DFT results

the (11-20) Bi1 C2 Y4 Zn1 surface [P-6m2] (d_slab = 7.2 Å) was studied in MACE-MPA-0 (machine-learned potential), where its surface energy σ equals 0.87 J/m².
Within r2SCAN+SOC, the (110) surface of TaRu3Al2 [P4/mmm] (4.3 Å film) is found to have a surface energy σ of 2.65 J/m².
the (110) Al1 Ir2 Sb1 Ta2 surface [I-42d] (d_slab = 6.4 Å) was studied in LDA (remark: doubtful: it includes the strain energy of another functional's geometry), where its surface energy σ equals 2.44 J/m².
the (010) Ge1 Ir6 Zn5 surface [Cmmm] (d_slab = 6.4 Å) was studied in r2SCAN, where its surface energy σ equals 1.98 J/m².
Within r2SCAN, the (100) Ca1 Cd2 Cu9 surface [P4/mbm] (d_slab = 12.4 Å) is found to have a surface energy σ of 1.41 J/m².
Within MACE-MPA-0 (machine-learned potential), the (110) Ge2 Ni1 surface [Fm-3m] (d_slab = 10.0 Å) is found to have a surface energy σ of 0.77 J/m².
Within HSE06, the (110) Cr1 Mo2 W1 surface [P4mm] (d_slab = 6.5 Å) (remark: doubtful: it includes the strain energy of another functional's geometry) is found to have a surface energy σ of 3.51 J/m².
Within r2SCAN, the (100) Au2 Pd1 Ti1 surface [Pmmn] (d_slab = 9.4 Å) is found to have a surface energy σ of 1.39 J/m².
The (100) surface of ZrIrCu [Cmcm] (6.3 Å film) was studied in HSE06 (remark: doubtful: it includes the strain energy of another functional's geometry), where its surface energy σ equals 2.04 J/m².
The (100) surface of AgCu7 [I4/mmm] (5.5 Å film) was studied in r2SCAN, where its surface energy σ equals 1.58 J/m².
The (010) surface of InGaAl2P2Sb2 [Cm] (10.4 Å film) was studied in PBEsol+D3(BJ) (remark: doubtful: it includes the strain energy of another functional's geometry), where its surface energy σ equals 0.74 J/m².
the (110) Ag3 Cu7 surface [P4/mmm] (d_slab = 6.0 Å) was studied in PET-MAD-S 1.6 (machine-learned potential), where its surface energy σ equals 1.39 J/m².